Simulation summary

orthorhombic CsMgScS3 (No. 63) by hybrid DFT (HSE06) => calculated band gap 3.3 eV
monoclinic W6PCl17 (No. 5) by r²SCAN+U+rVV10 => calculated band gap 1.2 eV
monoclinic LiGe2O2(AsO4) (No. 15) by hybrid DFT (HSE06) => calculated band gap 4.7 eV
monoclinic Hg2As3Br (No. 15) by hybrid DFT (HSE06) => calculated band gap 1.5 eV
K2PbPuBr8 (P2/m) by hybrid DFT (HSE06) => calculated band gap 1.1 eV
orthorhombic FeSeO4 (No. 31) by hybrid DFT (HSE06) => calculated band gap 2.8 eV
rhombohedral NaLi4Pa3Se8 (No. 166) by hybrid DFT (HSE06) => calculated band gap 0.0 eV
cubic Fr2TlAlCl6 (No. 225) by hybrid DFT (HSE06) => calculated band gap 4.6 eV
monoclinic K2TiBr4F2 (No. 12) by hybrid DFT (HSE06) => calculated band gap 2.5 eV
Ti6IrN4 (Cmcm) by hybrid DFT (HSE06) => calculated band gap 0.0 eV
trigonal MgZn2P2 (No. 164) by GW (G₀W₀@r²SCAN) => calculated band gap 1.4 eV
orthorhombic Ga3Al2P3S3 (No. 25) by hybrid DFT (HSE06) => calculated band gap 2.7 eV